First-principles data

Ca2Ag3Ga in #166 | HSE06 (remark: doubtful: it includes the strain energy of another functional's geometry) | ΔHf: -0.29 eV atom⁻¹